Computed values

With HSE06, we obtain for O interstitial near the amorphous HfO2/amorphous In2O3 interface (1.7 Å into the amorphous HfO2 from interface 2, bonded to 2 In + 1 O at charge +2, bonded to 2 Hf + 1 In at charge -2) (remark: one site in one model; a metastable level; not converged with the cell's size; its depth differs with its charge; this method missed its lab check) a defect level (+2/+1) above EV of a-In2O3 of 1.66 eV, a thermodynamic transition level (+2/+1), energy below the conduction band minimum of amorphous In2O3 of 0.38 eV, a defect level (+2/+1) above EV of a-HfO2 of 1.67 eV, a thermodynamic transition level (+2/+1), energy below the conduction band minimum of amorphous HfO2 of 3.89 eV, a defect level (+1/0) above EV of a-In2O3 of 1.49 eV and a thermodynamic transition level (+1/0), energy below the conduction band minimum of amorphous In2O3 of 0.55 eV.